SG4 run on Mg₂Rh in I4/mmm, No. 139, neutral vacant Mg site (Vac_Mg), 27-atom cell finished: density of states N(E) averaged over approximately E_F ± 0.4 eV = 0.396 states/eV per atom
HSE run on Li₂ZnSi in F-43m, No. 216, (1 1 0) slab, 8.5 Å film finished: calculated band-gap energy = 0.00 eV